First-principles data

crystal  space group  system  method  remark  energy relative to the ferromagnetically initialized state [meV per Fe atom]
NaFeO$_2$  R-3m  (10-11)-layered antiferromagnetic order  rev-vdW-DF2  doubtful: it includes the strain energy of another functional's geometry  29.69
FePt  R-3m  (11-20)-layered antiferromagnetic order  PBE  doubtful: it includes the strain energy of another functional's geometry  232.0
BiFeO$_3$  R3c  (0001)-layered antiferromagnetic order  r2SCAN  doubtful: it includes the strain energy of another functional's geometry  -547.5
Fe2P  P-62m  no spin  vdW-DF-C09  doubtful: it includes the strain energy of another functional's geometry  77.41
Ba$_2$FeNbO$_6$  Amm2  NM calculation  PBEsol  doubtful: it includes the strain energy of another functional's geometry  728.2
L12 Fe3Ga  Pm-3m  no spin  vdW-DF2  doubtful: it includes the strain energy of another functional's geometry  666.7
CaFeSi2O6  C2/c  no spin  r2SCAN  doubtful: it includes the strain energy of another functional's geometry  1255
LaFe$_2$  Fd-3m  (001)-layered antiferromagnetic order  LDA  doubtful: it includes the strain energy of another functional's geometry  112.7